First-principles data

When the band of the Si-O stretch of OH bonded to Si (mixed with the bend of OH bonded to Si; motion of the slab's own bonds; the higher in wavenumber of 2 such; one mode per cell) at the reacting site before the step O-H* + SiMe3(NMe2) → O-SiMe2(NMe2)* + CH4 on amorphous SiO2 with 4.1 OH/nm² (1.5 nm² cell) is calculated with DFT-PBEsol (remark: one small patch, and a learned potential made the glass), the mean length of the stretching bonds is 1.602 Å.
We ran rev-vdW-DF2 on SiCl3CH3/MoSi2(110) (tetragonal phase, Mo/Si-terminated) (remark: this method missed its lab check) and found that its adsorption energy (negative if bound) is -1.70 eV and its formation energy (against CH4(g), SiH4(g), HCl(g) and H2(g)) is -4.08 eV.
When the Al-Zr pair (Al_La–Zr_La) in hexagonal La2O3 (charge 0, spin 1/2, about Cs symmetry, nucleus: O with 1 Al at 1.78 Å, 1 Zr at 2.34 Å and 2 La at 2.51 Å, 2.34 Å from the atom with the most spin) is calculated with DFT-HSE06 (remark: this charge is never the stable one), the principal ¹⁷O hyperfine value (smallest in size) is -10.8 MHz, the principal ¹⁷O hyperfine value (middle in size) is -10.9 MHz, the principal ¹⁷O hyperfine value (largest in size) is -18.3 MHz and the core-polarization part of the isotropic ¹⁷O hyperfine coupling is 1.19 MHz.
We ran BEEF-vdW on rev-vdW-DF2 geometries on an ordered monolayer of the carboxylic acid C12H24O3 (R-COOH → RCOO* + ½ H2, R = 11-hydroxyundecyl) on bare Rh(111) (4.02 molecules per nm², 1 per cell) (remark: not checked against measurements) and found that its reaction energy per molecule (from the uncoated surface and the gas, negative if favourable) is -1.36 eV and its work function of the uncoated surface is 5.36 eV.
We ran PBE0-D3(BJ)//ωB97X-D3(BJ) on the gas-phase dissociation PdH(hfac) → Pd(hfac) + H (hfac: hexafluoroacetylacetonato) (remark: not checked against measurements) and found that its bond dissociation energy at 0 K is 2.04 eV.
We ran DFT-r2SCAN on an interfacial N dangling bond backed by two Ga and one Al, with H added, in Si3N4 on the polar faces of Al0.25Ga0.75N (1.1 Å into the Al0.25Ga0.75N from interface 2, the N face, (000-1), of Al0.25Ga0.75N against Si3N4) (remark: one site in one model; shallow levels aren't counted; a lower structure may be missing) and found that its stable charge across the gap of Al0.25Ga0.75N is 0.00 e.
When the reaction Et* → CH2=CH2* + H* (ligand's decomposition on a metal; following C2H6 → Et* + H) on pristine W(110) surface (1.13 nm² cell) is calculated with RPBE//r2SCAN+rVV10 (remark: not checked against measurements), the reaction energy is -0.34 eV and the reaction energy (to the product, at the best site found) is -0.56 eV.
When an ordered monolayer of the alkyne C6H10 (R-C≡CH → RCC* + ½ H2, R = butyl) on clean iridium (111) surface (5.24 molecules per nm², 1 per cell) is calculated with rev-vdW-DF2 (remark: not checked against measurements), the work function of the uncoated surface is 5.79 eV.
We ran ωB97M-V/SMD//B3LYP-D4 on the aqueous cleavage of the Si-H bond of SiH(SiH3)F-H (a cluster model of silicon) by HF2⁻ (3 further explicit waters, etchant at 1 mol/L, associative path) (remark: this method missed its lab check) and found that its electronic energy of the reactant complex relative to the separated reactants is -28.9 kJ/mol, its electronic energy of the intermediate relative to the separated reactants (adduct) is -53.3 kJ/mol, its electronic energy of the second transition state relative to the separated reactants (Si-O forms, Si-H breaks and H transfer) is 8.2 kJ/mol and its electronic energy of the product complex relative to the separated reactants is -131.0 kJ/mol.
When an isolated Mo adatom on Al(111) with 25% Sn in the top layer is calculated with RPBE (remark: not checked against measurements; the adatom is metastable, as it's lower once it enters or rearranges the surface; the adatom is partly embedded, or the surface buckles under it; the added element's arrangement is assumed), the hopping diffusion barrier in the easiest direction is 1.217 eV and the barrier for exchange with a surface atom is 0.450 eV.
We ran rev-vdW-DF2 on AlH(CH3)* on Al-terminated Al3Ti(110) precovered by CH3* at 8.6 nm⁻² (1.4 nm² cell) (remark: the surface itself rearranges; the layer rearranges into a lower form than its reference; an adsorbed state may be short-lived; the layer has a lower arrangement that the search missed; the layer is metastable) and found that its shortest bond from adsorbate Al to surface Al is 2.61 Å, its shortest bond from adsorbate Al to surface Ti is 2.67 Å, its shortest bond from adsorbate H to surface Ti is 1.80 Å, its Al-C bond length within the adsorbate is 1.98 Å, its C-H bond length within the adsorbate is 1.10 Å and its Al-H bond length within the adsorbate is 1.81 Å.
We ran PBEsol on rescaled r2SCAN geometries on a freestanding [100]-oriented nanowire, 1.34 nm in diameter, of Ru2Al3 in No. 139 (32 atoms per repeat, as Al19Ru13, 300 K, current along the wire) (remark: not checked against measurements; its moments gain little, and may vanish with more k-points) and found that its ballistic conductance (Fermi level shifted by -0.2 eV) is 12.3 G₀, its ballistic conductance (Fermi level shifted by -0.1 eV) is 13.1 G₀, its ballistic conductance (Fermi level shifted by +0.1 eV) is 11.4 G₀ and its ballistic conductance (Fermi level shifted by +0.2 eV) is 12.8 G₀.